First-principles data

GaP (gallium monophosphide), Si$_{Ga}$–Va$_{Ga}$ pair, q = -1, S = 1/2, approximately C1 symmetry by HSE06 hybrid DFT => net spin on all the Ga atoms 0.08 electrons, net spin on all the P atoms 0.92 electrons, net spin on all the Si atoms 0.00 electrons
GaN (gallium mononitride), Mn$_{Ga}$–H$_{i}$ pair, +1 charge state, spin-2, near-Cs symmetry by DD-PBE0 on HSE06 geometries => net spin on all the Ga atoms 0.09 electrons, net spin on all the H atoms 0.09 electrons, net spin on all the Mn atoms 3.64 electrons, net spin on all the N atoms 0.19 electrons
beta-Ga2O3 (space group C2/m), Ge on Ga's site next to Mg on Ga's site, charge +1, spin 1/2, on the Ga site with 4 O at a mean 1.84 Å and the Ga site with 6 O at a mean 2.00 Å, about C1 symmetry by PBEsol on HSE06 geometries => net spin on all the Ga atoms -0.01 electrons, net spin on all the Ge atoms 0.00 electrons, net spin on all the Mg atoms 0.00 electrons, net spin on all the O atoms 1.02 electrons